DFT results

* clean Ti-terminated TiN(111) surface with an adsorbed W_5 cluster, lowest heaped or upright form: GGA-PBEsol (remark: includes a change of the slab's own moment; the slab's magnetism may be an artefact) min. d(W–W), intracluster 2.37 angstrom, nearest-neighbor distance to a surface Ti atom 2.48 angstrom, net atomic charge summed over the cluster, Bader method -2.31 e, net spin magnetization of the cluster by Hirshfeld partitioning 0.0 μB, binding energy of the cluster to the surface, relative to the free cluster in the same frozen geometry (positive if bound) 15.64 eV